InSb$_{3}$SeTe$_{5}$ (R3m), neutral Te vacancy (V$_{Te}$) (site 4 of 5), 40-atom host supercell, chemical potentials taken from the elemental phases by rVV10 => ΔE$_{f}$ 1.38 eV
Hf$_{2}$O$_{8}$TiZr (C2/m), neutral Zr antisite on the Hf site (Zr$_{Hf}$), 36-atom host supercell, chemical potentials taken from the elemental phases by MACE-MPA-0+D3(BJ) (machine-learned potential) => ΔE$_{f}$ 0.74 eV